* Si(110) covered with hydrogen except at the reacting site, band of the Si-H stretch of SiH bonded to three Si (4 modes per cell) at the reacting site after the step GeCl4(g) → GeCl3* + Cl* (at two bonded surface atoms (bare Si and bare Si)), 1.3 nm² per periodic cell: r2SCAN+rVV10 (remark: the product may have lower forms) harmonic wavenumber of the band's lowest mode 2182 cm-1, harmonic wavenumber of the band's highest mode 2198 cm-1
* bare Mo(110), band of the rock of CH3 bonded to C (4 modes per cell) at the reacting site after the step Ru(dmbd)(CO)3 → Ru(dmbd)(CO)2* + CO* (dmbd = 2,3-dimethylbutadiene), 1.1 nm² cell: r2SCAN+rVV10 (remark: such values missed their lab check in r2SCAN+rVV10; the product may have lower forms) harmonic wavenumber of the band's lowest mode 1000 cm-1, harmonic wavenumber of the band's highest mode 1044 cm-1
* OH/H-terminated AlN(101̄0) (one OH on each surface Al, one H on each surface N), band of the O-H stretch of weakly hydrogen-bonded OH bonded to Al (4 modes per cell) at the reacting site before the step O-H* + HfCl4 → O-HfCl3* + HCl, 0.9 nm² per periodic cell: r2SCAN+rVV10 harmonic wavenumber of the band's lowest mode 3751 cm-1, harmonic wavenumber of the band's highest mode 3760 cm-1
* hydrogen-terminated diamond (111) surface with one H on each surface C, band of the bend of CH bonded to three C (mixed with the motion of the slab's own bonds; 8 modes per cell) at the reacting site after the step C-H* + Hf(NMe2)4 → C-Hf(NMe2)3* + HNMe2, 0.9 nm² per periodic cell: r2SCAN+rVV10 (remark: the product may have lower forms) harmonic wavenumber of the band's lowest mode 1228 cm-1, harmonic wavenumber of the band's highest mode 1277 cm-1
* α-cristobalite SiO2(101) with 4.9 single silanols per nm², band of the bend of CH bonded to two C and Ru (mixed with the C-C stretch of CH bonded to two C and Ru; the 4th highest in wavenumber of 8 such; 2 modes per cell) at the reacting site after the step Ru(chd)(CO)3 → Ru(chd)(CO)2* + CO (chd = 1,3-cyclohexadiene), 1.6 nm² cell: r2SCAN+rVV10 (remark: such values missed their lab check in r2SCAN+rVV10; the product may have lower forms) harmonic wavenumber of the band's lowest mode 1091 cm-1, harmonic wavenumber of the band's highest mode 1118 cm-1
* bare aluminum (111) substrate, band of the rock of CH3 bonded to Al (2 modes per cell) at the reacting site after the step SiMe3* → SiMe2* + Me* (earlier: SiMe3(NMe2) dissociates at its bond to NMe2), 1.1 nm² per periodic cell: r2SCAN+rVV10 (remark: such values missed their lab check in r2SCAN+rVV10; the product may have lower forms) harmonic wavenumber of the band's lowest mode 621 cm-1, harmonic wavenumber of the band's highest mode 652 cm-1
* (0001) surface of β-Si₃N₄ bearing 6.0 NH₂ and 6.0 NH per square nanometer, band of the symmetric C-H stretch of CH3 bonded to C (2 modes per cell) at the reacting site before the step N-Hf(NH2)(NEtMe)2* + NH3 → N-Hf(NH2)2(NEtMe)* + HNEtMe (earlier: Hf(NEtMe)4 binds at N-H and loses NEtMe as HNEtMe, then NH3 replaces the grafted group's NEtMe with NH2, releasing HNEtMe), 1.5 nm² per periodic cell: r2SCAN+rVV10 (remark: such values missed their lab check in r2SCAN+rVV10) harmonic wavenumber of the band's lowest mode 2999 cm-1, harmonic wavenumber of the band's highest mode 3006 cm-1
* hydroxylated m-HfO₂(1̄11) surface (OH coverage: 2.3 nm⁻² terminal, 2.3 nm⁻² bridging), band of the bend of OH bonded to two Hf (the lower in wavenumber of 2 such; 2 modes per cell) at the reacting site after the step O-H* + MoOCl4 → O-MoOCl3* + HCl, 1.3 nm² per periodic cell: r2SCAN+rVV10 (remark: such values missed their lab check in r2SCAN+rVV10; other bonds also changed, which the equation doesn't show; the product may have lower forms; less sure, as it couples to atoms that were held) harmonic wavenumber of the band's lowest mode 681 cm-1, harmonic wavenumber of the band's highest mode 692 cm-1
* amorphous InGaZnO4 with 6.9 OH per nm², band of the bend of CH bonded to two C and O (mixed with the umbrella of CH3 bonded to C; 2 modes per cell) at the reacting site after the step O-AlMe(OiPr)* + H2O → O-Al(OH)(OiPr)* + CH4 (earlier: AlMe2(OiPr) monomer binds at O-H and loses Me as CH4), 1.2 nm² cell: r2SCAN+rVV10 (remark: such values missed their lab check in r2SCAN+rVV10; one small patch, and a learned potential made the glass; the product may have lower forms) harmonic wavenumber of the band's lowest mode 1359 cm-1, harmonic wavenumber of the band's highest mode 1378 cm-1